Calculated properties

With SCAN, we obtain for Ag2ReCl6 [Fm-3m] an electron effective mass m* of 0.38 mₑ.
Calculations on H8Zn3P2O12 [P21/c] with r²SCAN yield an electron effective mass m* of 0.44 mₑ.
With PBEsol, we obtain for LiIn2AsS2 [I-4m2] an electron effective mass m* of 0.10 mₑ.
With r²SCAN, we obtain for Bi₂Si₂O₇ [C2/m, #12] ((001)-plane biaxial strain: -0.5%) an electron effective mass m* of 0.70 mₑ.
Calculations on InAsS [C2/m, #12] with HSE06+D3(BJ) yield an electron effective mass m* of 0.20 mₑ.
Calculations on K₆O₂ClBr [Cmmm, #65] with TASK yield an electron effective mass m* of 0.51 mₑ.
With vdW-DF-cx, we obtain for Al₂InAs₂Sb [Cm, #8] an electron effective mass m* of 0.06 mₑ.
With r2SCAN+rVV10, we obtain for TiMn₂ZnO₆ [R3, #146] (+1.5% biaxial strain in (0001), no Poisson relaxation) an electron effective mass m* of 2.32 mₑ.
Calculations on AgKH₃ [I4/mmm, #139] with r²SCAN yield an electron effective mass m* of 0.15 mₑ.
Calculations on Zn₃STe₂ [C222, #21] with r²SCAN yield an electron effective mass m* of 0.11 mₑ.
With TASK, we obtain for Mg2NiO3 [P-3m1] an electron effective mass m* of 2.04 mₑ.
Calculations on In₂AgLiSe₄ [I4̄, #82] ((100)-plane biaxial strain: -1%) with AM05 yield an electron effective mass m* of 0.13 mₑ.
Calculations on C₆H₆IP [P2₁/m, #11] (at 1 GPa) with rVV10 yield an electron effective mass m* of 1.12 mₑ.
With HSE06, we obtain for 2H-MoTe₂ [P6₃/mmc, #194] ((112̄0)-plane biaxial strain: +0.75%) (remark: doubtful) an electron effective mass m* of 0.50 mₑ.
With r²SCAN, we obtain for AuRb₂K₃O₂Te [P4̄m2, #115] an electron effective mass m* of 0.94 mₑ.
Calculations on TlKO [C2/m, #12] with r²SCAN yield an electron effective mass m* of 0.41 mₑ.